First-principles data

compound	space group	method	result
Nb2CoPt9	P4/mmm	r2SCAN	⟨q_Bader⟩(Nb) 1.73 e; ⟨q_Bader⟩(Co) 0.70 e; ⟨q_Bader⟩(Pt) -0.46 e
ZnGa5Al6	C2/m	r2SCAN	shear modulus 15.0 GPa; Young's modulus 42.1 GPa; Poisson coefficient 0.41; crystal density 4.89 g/cm³; K 75.6 GPa; universal elastic anisotropy (AU) 0.38
Sn2PSe	R-3m, no. 166	r2SCAN	Im ε_inter at ħω = 3 eV 19; Im ε_inter at ħω = 5 eV 4.3
ZrVBr6	P-31m, no. 162	r²SCAN+U+rVV10	volume 30.1 Å³ per atom
Zn2Sn	Cmcm, no. 63	r2SCAN	maximum ρλ over the transport axes 10.9 ×10⁻¹⁶ Ω m²
NiIr3Si2	P-4m2	r2SCAN	intraband plasma frequency 6.88 eV; root-mean-square Fermi velocity 6.97 ×10⁵ m/s; ρλ 8.00 ×10⁻¹⁶ Ω m²; minimum plasma energy ħω_p 6.41 eV; maximum Drude plasma frequency 7.09 eV; ρλ product along the best axis 7.48 ×10⁻¹⁶ Ω m²
Ba5Ga5Pb	P-6m2, no. 187	r2SCAN	mean imaginary part of the interband dielectric function from 800 to 2500 nm 21
Hf5Al11	P4mm, no. 99	r2SCAN	400–700 nm absorption cross section per volume of a sphere in water in the small-particle limit 11 μm²/μm³; 700–1350 nm absorption cross section per volume of a sphere in water in the small-particle limit 4.3 μm²/μm³
Ba5Ga2Sn	I4/mcm, no. 140	r2SCAN	per-atom electron population of the occupied Ba(5p) states 6.0; centre of gravity of the occupied Ba 5p states with respect to the Fermi energy -14.29 eV; per-atom electron population of the occupied Ga(4s) states 1.5; centre of gravity of the occupied Ga 4s states with respect to the Fermi energy -5.57 eV; per-atom electron population of the occupied Ga(4p) states 3.1; centre of gravity of the occupied Ga 4p states with respect to the Fermi energy -1.09 eV
C15H12N2O4S	P-1, no. 2	r²SCAN+rVV10	sulfur electric field gradient (Vzz) 17.5 ×10²¹ V/m²; sulfur electric field gradient (EFG) asymmetry parameter 0.81; magnitude of the S quadrupole coupling constant 29.4 MHz; position of the highest-frequency peak in the sulfur NQR spectrum 16.2 MHz
CrBr2F2	Cmmm, no. 65	r²SCAN+U+rVV10	magnetic moment 0.00 μB/atom
Tl2MnSiS4	C2/c, no. 15	r²SCAN+rVV10 shifted to the HSE06 gap	absorption threshold for vertical transitions at α = 1 μm⁻¹ 2.99 eV; theoretical absorption edge offset above Eg 0.07 eV; absorption threshold for vertical transitions at α = 10 μm⁻¹ 3.24 eV; α_dir(589 nm) 0.00 per μm; η_max of an ideal 0.5 μm thick solar cell (direct transitions only) 4.6 %